Calculated properties

| Crystal | Symmetry | Case | Method | Remark | Result |
|---|---|---|---|---|---|
| transition state of the gas-phase protolysis TiCpCl2F + HF → TiCpClF2 + HCl | - | singlet path | ωB97X-D3(BJ) | - | incipient H–Cl bond distance 1.47 Å; Mayer bond order between the bond-forming H and Cl atoms 0.57 |
| amorphous In-Zn mixed oxide with a molar In-to-Zn ratio of 1:2 | - | O atom (neighbours Zn at 1.97 Å (which has 4 O), Zn at 1.99 Å (4 O), Zn at 2.09 Å (4 O), In at 2.16 Å (5 O)), defect-free, quenched sample 4, 1 eV broadening, energy scale calibrated to ZnO's measured peak | r2SCAN with half a core hole | such values missed their lab check; a learned potential made the glass | O K-edge XANES onset energy at σ = 0.25 Mb 531.31 eV; centroid energy of the O K-edge absorption spectrum between 528 and 548 eV 538.56 eV; O K-edge XAS peak position (1st of 2 peaks) 534.9 eV; energy position of oxygen K-edge XANES peak 2 of 2 537.7 eV |
| bilayer of GaSe-type GaInS2 (S-Ga-In-S from the bottom) on GaSe-type GaInS2 (S-In-Ga-S from the bottom) midway between AbbA BccB and AbbA CaaC stacking | - | sites lettered from the bottom, anions in capitals | optB86b-vdW | not checked against measurements | total energy relative to the AbbA BccB-stacked bilayer 17.39 meV per unit cell; perpendicular distance between facing atomic planes of neighbouring layers 3.179 Å |
| cubic molybdenum | Im-3m | defect pair formed by two off-centre F-on-Mo substitutionals, 108-site supercell, 2.20 Å apart, on lattice sites 2.73 Å apart, sharing no host neighbours, each F beside 3 Mo | PBEsol on rescaled r2SCAN geometries | the same calculation in r2SCAN missed its lab check on indium's pairs in Cu and Ag; may include binding to the vacancy beside F; the interaction reaches far, so further shells and periodic images may matter | E_b (positive if bound) 1.456 eV |
| amorphous Ga-Zn mixed oxide with a molar Ga-to-Zn ratio of 2:1 | - | O atom (bonded to 2 Ga and 1 Zn at 1.80 to 1.96 Å), defect-free, quenched sample 7 | LAK on r2SCAN geometries | such values missed their lab check; a learned potential made the glass | ¹⁷O C_Q 4.01 MHz |
| a free-standing (100) film of 6 cation layers cut from polar orthorhombic (Pca21) Hf0.5Zr0.5O2 | - | polar axis c, Hf and Zr in alternate planes, with 2 × (O replaced by NH) on each face per 26 Å² cell | r2SCAN on r2SCAN+rVV10 geometries | not checked against measurements; the bare film is only metastable | energy per O-to-NH exchange on the clean film by reaction with NH3 and loss of H2O (products minus reactants) 1.126 eV |
| N diffusion along the Σ3(112)[1-10] symmetric tilt GB in fcc Ir | - | - | RPBE | the same calculation in r2SCAN missed its lab check | Q ∥ [1-10] (incl. any defect formation) 0.58 eV; Q ∥ [11-1] (incl. any defect formation) 1.24 eV; minimum activation energy over directions, referenced to bulk diffusion -1.42 eV; Q_gb,min − Q_bulk + E_seg -2.02 eV |
| trigonal divanadium nitride | P-31m | point defect C_i, another low site, C takes a site of N and pushes that atom out, C next to 6 V, host N displaced off the lattice sites, 0.02 Å from the nearest ideal N site | r²SCAN | rough, from a coarse k-mesh | Ω_rel 5.2 Å^3 |